DFT results

| compound | case | functional | maximum pull-back force F_max(SiH) [eV/Å] | vertical displacement of SiH at maximum force [Å] | angle between the SiH velocity and the surface normal at the moment of escape [°] | lateral KE of the ejected SiH as it comes clear [eV] | ro-vibrational KE of SiH upon detachment from the surface [eV] | Ek(slab) when the SiH gets clear of the surface [eV] |
|---|---|---|---|---|---|---|---|---|
| 4H-SiC(0001) with each top-layer Si atom saturated by one H | recoil ejection of SiH from the surface, kick 50° from the outward normal at a random open azimuth to the group SiH as a whole, which has 3 Si-C bonds to the surface and whose Si lies 1.49 Å below the highest atom, 0.98 nm² cell at 0 K, one trajectory after a recoil of 14.91 eV | r2SCAN molecular dynamics | 3.96 | 0.950 | 73 | 0.94 | 0.05 | 2.30 |